Calculated properties

## bare β-Ga2O3(010), F atom (in F5W; bonded to W, and to Ga of the surface; F-W 2.28 Å, F-surface Ga 1.84 Å) of reacted WF6 (split into F5W (on Ga and O) and F (on Ga)), coverage 0.73 per nm²
HSE06 ΔSCF on r2SCAN+rVV10 geometries results
remark: its lab check passed, but had no case like this; the surface is metastable, as it has a lower form; other products may be lower
F 1s BE (vs. E_vac of the adsorbate-free surface, one-point calibration to experiment): 690.85 eV

## clean anatase TiO2(101) surface, surface Ti atom (bonded to 5 O and H; 0.9 Å below the adsorbate-free surface's top heavy atom) beside intact adsorbed trisilylamine, coverage 0.86 × 10¹⁴ cm⁻²
r2SCAN ΔSCF on r2SCAN+rVV10 geometries results
remark: its lab check passed, but had no case like this; at best metastable, as a reacted form is lower; less sure, as electrons probably drifted into a level that the hole pulls down; less sure for a transition metal in a compound
Ti 2p3/2 core-level shift with respect to the substrate line: -0.15 eV
screening component of the substrate-referenced titanium 2p3/2 binding-energy shift: 0.18 eV

## cobalt interstitial in amorphous AlN, cell average, taking the minimum-energy configuration from each cell
r2SCAN+rVV10 on r2SCAN geometries results
remark: not checked against measurements; a learned potential made the glass
transition level ε(2+/+) measured from the VBM: 0.47 eV
transition level ε(+/0) measured from the VBM: 1.60 eV
transition level ε(0/-) measured from the VBM: 2.22 eV

## 4H-SiC(0001) surface with each topmost Si atom terminated by one H atom, etch step (*C)2Si(OH)2 + H2O(g) + H2O(g) → (*C)Si(OH)3 + *CH + H2O(g) (H2O breaking the Si-C back bond, with a second H2O as the proton's relay; once the site has reacted with 1 H2O), simulation box with 0.98 nm² in-plane area
r2SCAN+rVV10 results
remark: on the hexagonally stacked one of this polytype's two terraces
position of the slab's highest filled level prior to reaction, with the vacuum level set to zero: -5.89 eV
vacuum-aligned LUMO level of the starting slab: -3.11 eV
highest occupied eigenvalue of the reacted slab, referenced to the vacuum level, with no gas-phase products present: -5.64 eV
slab LUMO energy vs. vacuum after reaction, with any gas-phase product removed: -2.83 eV